DFT results

CuAgBr<sub>2</sub> (copper silver bromide) in P-4m2, neutral Ag vacancy, 32-atom cell by r²SCAN => mean radial displacement of the defect's first coordination shell (positive outward) -0.146 Å, largest atomic shift in the host crystal 0.162 Å
YNiAl intermetallic in P31m, Cu replacing Ni (9-fold site), 1 in 9 by GGA-PBEsol => substitution energy 0.39 eV